DFT results

| Compound | Space group | Case | Theory | Remark | Result |
|---|---|---|---|---|---|
| amorphous indium zinc oxide with an atomic In:Zn ratio of 2:1 | - | O atom (bonded to 3 In and 2 Zn; 3.07 Å from the defect) at an O vacancy (charge +2; the missing O was bonded to 3 In and 1 Zn; nearest metals Zn at 2.0 Å, In at 2.4 Å, In at 2.5 Å, In at 2.6 Å and In at 3.3 Å) | LAK on r2SCAN geometries | such values missed their lab check; a learned potential made the glass | ¹⁷O quadrupole coupling constant (C_Q) -2.40 MHz |
| Co | Fm-3m | free-standing 4 nm thick (111) film, 20 atomic layers | r2SCAN on rescaled PBEsol geometries | a lower magnetic state may have been missed | maximum atomic magnetic moment 1.91 μ_B; minimum local magnetic moment (negative if antiparallel to the largest) 1.87 μ_B; Σμ_i over all atoms in the 20-atom cell 37.66 μ_B |
| otherwise saturated H/Si(001)-(2×1) surface | - | reaction Br* + H* → HBr(g) (recombinative desorption) at facing atoms of two dimer rows (Si-Br and Ge-H), computational cell spanning 2.36 nm^2 | HSE06-D3(BJ)//r2SCAN+rVV10 | r2SCAN+rVV10 missed its lab check on barriers; no saddle was found | activation energy 3.04 eV |
| reaction HfCp(NH)Cl3* → HfCp(NH)Cl2* + Cl* on Hf/N-terminated HfN(100) | - | - | RPBE//rev-vdW-DF2 | the saddle has no imaginary mode on a rigid slab | intrinsic activation energy of the surface step, from the adsorbed reactant 0.61 eV |
| monolayer-H-covered 4H-SiC(000-1), one H per top-layer C atom | - | etch step (*Si)3CH + F(g) → (*Si)3C• + HF(g) (F• taking H), in-plane supercell area: 0.98 nm2 | RPBE//r2SCAN+rVV10 | not checked against measurements; on the hexagonally stacked one of this polytype's two terraces; the gas has taken charge in one state, which semilocal DFT tends to put too low | reactant adsorption energy before reaction (negative means binding) -1.65 eV |
| low-cristobalite SiO2(101) (single-silanol coverage: 4.9 nm⁻²) | - | band of the O-H stretch of weakly hydrogen-bonded OH bonded to Si (the lower in wavenumber of 2 such; one mode per cell) at the reacting site before the step O-H* + Ir(EtCp)(cod) → O-Ir(cod)* + EtCpH (cod = 1,5-cyclooctadiene), slab model with a cell area of 1.6 nm² | rev-vdW-DF2 | not checked against measurements | IR intensity per cell with the field normal to the surface 17 km/mol |
| Cl adsorbed on Ti(0001) | - | 1.9 chlorine atoms per square nanometre, energetically most favourable site | RPBE on rescaled rev-vdW-DF2 geometries | the same calculation in rev-vdW-DF2 missed its lab check on pure metals; magnetic, but relaxed without spin | adsorption energy of Cl from gaseous HCl with release of ½ H2(g), negative for exothermic adsorption -2.42 eV |
| substitutional Pd on one Al site 2.3 Å below the Al-terminated θ-CuAl2(001) surface | - | - | RPBE on rescaled rev-vdW-DF2 geometries | the same calculation in rev-vdW-DF2 missed its lab check on pure metals | substitutional energy of Pd at the Al site (μ_Pd and μ_Al from the pure solids) -0.82 eV; segregation energy ΔE_seg referenced to a like site 4.7 Å beneath the surface (negative values favour this site) -0.01 eV |
| AlN2Ti | No. 141 | interstitial I diffusion, at rest I takes a site of N and pushes that atom out, at the highest saddle for diffusion within the (001) plane, I next to 4 N and 3 Al and 4 Ti, host N displaced off the lattice sites | r²SCAN | - | ħω_min of the three I normal modes (frozen host) 23 meV; I vibrational energy ħω (middle of three modes, frozen host lattice) 31 meV; energy of the highest of the three local vibrational modes of I in a frozen host lattice 34 meV |
| amorphous indium gallium zinc oxide with an atomic ratio of In:Ga:Zn = 2:1:3 | - | O atom (bonded to 2 In and 2 Zn at 1.97 to 2.23 Å), defect-free quenched configuration #5 | HSE06 on r2SCAN geometries | such values missed their lab check; a learned potential made the glass; the sign means little, as η is near 1 | ¹⁷O quadrupole coupling constant (C_Q) -1.14 MHz |
| zinc-blende CdTe | F-43m | Re on Cd's site | DD-RSH-CAM | spin-orbit coupling matters here, and is left out; less sure for a partly filled d or f shell; a charge may not be stable | (+/2+) CTL above the VBM 0.26 eV; (+/2+) CTL below the CBM 1.71 eV |
| splitting of Al(CH3)2Cl* into Al(CH3)Cl* and CH3* on the aluminum-terminated (100) face of RuAl already carrying 13.0 adsorbed fluorine atoms per square nanometer | - | periodic surface cell of 1.07 square nanometres | RPBE//rev-vdW-DF2 | the surface itself rearranges; the layer rearranges into a higher form than its reference, and a lower one may exist; an adsorbed state may be short-lived; the barrier may be too high, as the path starts above the reactants' lowest state | intrinsic activation energy of the surface step, from the adsorbed reactant 0.82 eV |
| TaC | Fm-3m | Rh migration by the vacancy mechanism, on Ta's site, paired with a vacancy of Ta, rich limits set by the pure elements or spontaneous vacancies, ignoring other compounds | RPBE on r2SCAN geometries | the same calculation in r2SCAN missed its lab check; diffusion in real samples may be far faster | Ea for diffusion, equilibrium cv, Ta-rich 6.59 eV; Ea for diffusion, equilibrium cv, C-rich 6.17 eV |
| short-circuited Pt(111)/wurtzite AlN(0001)/Pt(111) capacitor | - | 8 cation planes thick, fcc Pt strained to fit the film, abrupt single-domain model, with 1 N added for each outermost cation at its top interface, polarized toward the top interface, planes counted from the interface that the polarization points away from | r2SCAN+rVV10 | not checked against measurements; an electrode reconstructed | polar cation–anion off-centring along the film normal in cation layer 1 0.49 Å; polar cation–anion off-centring along the film normal in cation layer 2 0.57 Å; polar cation–anion off-centring along the film normal in cation layer 3 0.57 Å; polar cation–anion off-centring along the film normal in cation layer 4 0.57 Å; polar cation–anion off-centring along the film normal in cation layer 5 0.57 Å; polar cation–anion off-centring along the film normal in cation layer 6 0.57 Å |
| Hf0.5Zr0.5O2/SiO2 on Si(001) | - | Si atom (bonded to 4 O at 1.57 to 1.70 Å; 3.5 Å from the defect's centre; 0.9 Å into the amorphous Hf0.5Zr0.5O2 from the SiO2/Hf0.5Zr0.5O2 interface nearest the channel's lower face) at an O vacancy (charge +2; 2.3 Å into the amorphous SiO2 from the SiO2/Hf0.5Zr0.5O2 interface nearest the channel's lower face) in a stack | HSE06 | one small model of the interface; includes a wider rearrangement of the stack; atoms move off their sites | IAO-derived net atomic charge q(Si) in the ground state 1.73 e |
| ligand-exchange intermediate for ReCl5(g) + AlH(CH3)2(g) → ReHCl4(g) + Al(CH3)2Cl(g) | - | triplet, with both the old and the new bonds, off the path | PW6B95-D3(BJ)//ωB97X-D3(BJ) | not checked against measurements; strong spin-orbit coupling is left out | enthalpy minus the summed enthalpies of the isolated reactants, all at 298 K -165.7 kJ mol⁻¹ |
| (100)-oriented copper with 1.0 × 10¹⁴ chlorine atoms/cm² added to its bare surface | - | recoil ejection of CuCl from the surface, outward-normal kick to the whole CuCl group incl. shared ligands, 8 Cu-Cu and 3 Cl-Cu bonds to the surface, Cu 1.67 Å below the highest atom, 1.01 nm² cell, 0 K, single trajectory at 5.193 eV recoil | r2SCAN molecular dynamics | - | backward pull on the CuCl unit 186.65 fs into the trajectory 0.55 eV/Å |
| hydroxylated m-HfO2 (-111) bearing 2.3 on-top OH/nm² and 2.3 bridge-bonded OH/nm² | - | recoil ejection of O from the surface, O sitting 1.75 Å below the top atom, 3-fold coordinated to substrate Hf, kicked straight out along the normal, lateral cell area 1.31 nm², 0 K | PBEsol on r2SCAN geometries | not checked against measurements | unrelaxed removal energy of neutral O (all atoms fixed) 9.96 eV |
| hydroxylated monoclinic ZrO2(-111), with 4.5 bridging OH per nm² | - | reaction O-H* + Si2Cl6 → O-Si(SiCl3)Cl2* + HCl (first ligand exchange; SiCl3 = trichlorosilyl), computational cell spanning 1.33 nm^2 | r2SCAN+rVV10 | the saddle covers only part of the step | TS bond length of the new H-Cl bond 1.66 Å; TS bond length of the new Si-O bond 1.69 Å; TS bond length of the scissile O-H bond 1.11 Å; TS bond length of the scissile Si-Cl bond 2.99 Å |
| the gas-phase dissociation AsMe2(OiPr) → AsMe(OiPr) + CH3 | - | - | r2SCAN-D4//ωB97X-D3(BJ) | not checked against measurements | dissociation energy at 0 K 2.44 eV |
| Mo-site Zn at the symmetric tilt grain boundary with (112) boundary plane and [1-10] tilt axis in C11b MoSi2 | - | A = 0.82 nm² per solute | r²SCAN | not checked against measurements | E_seg,min (from a substitutional site in bulk MoSi2, negative if bound) -0.85 eV |
| near-interfacial V_O defect with one N atom added, a-HfO2 on a-SiO2 | - | at a depth of 2.0 Å in amorphous HfO2 from interface 1 | TASK | one site in one model; a metastable level in HSE06; the glass itself may hold the carrier; the same calculation in HSE06 missed its lab check | trap energy ET − EV for the +2/+1 transition, with respect to the a-HfO2 valence band 0.95 eV; trap energy ET − EV for the +1/0 transition, with respect to the a-HfO2 valence band 0.97 eV; trap energy ET − EV for the 0/-1 transition, with respect to the a-HfO2 valence band 0.55 eV |
| aqueous reaction SiF3-N(SiH3)2 + OH⁻ (Si–N scission, SiN_x cluster model) | - | 1 extra explicit H2O, 1 M etchant, associative mechanism | LC-ωPBE-D3(BJ)/SMD//B3LYP-D4 | this method missed its lab check; with so few waters the separated reactants lie too high, so the etchant seems too reactive | G_rel of the reactant complex (RC) at 25 °C, with the infinitely separated reactants set to zero 30.2 kJ mol⁻¹; ΔG(INT) vs. separated reactants (adduct, 25 °C) -107.5 kJ mol⁻¹; ΔG_TS2 (Si-N breaking + 2 H transfers, T = 25 °C, relative to the free reactants) -15.5 kJ mol⁻¹; ΔG of the product complex vs. separated reactants (25 °C) -121.1 kJ mol⁻¹ |
| amorphous gallium zinc oxide with an atomic Ga:Zn ratio of 1:5 | - | Zn atom (neighbours O at 1.91, 2.01 and 2.13 Å; H at 1.63 Å; nearest metal Zn at 2.69 Å; 1.63 Å from the defect) at an O vacancy holding one H (charge -1; as H on metal; the missing O was bonded to 1 Ga and 2 Zn; nearest metals Ga at 1.5 Å, Zn at 1.5 Å, Zn at 1.9 Å, Zn at 3.1 Å and Zn at 3.2 Å) | r2SCAN ΔSCF | not checked against measurements; a learned potential made the glass; it may ionize in a larger cell; metals trap two of the electrons, and in HSE06 such forms are almost never as stable as charge +1; without the cell's charged background, about 0.2 eV higher per unit of positive charge | Zn 2p core-level binding energy shift relative to the Zn average in the defect-free film -0.41 eV |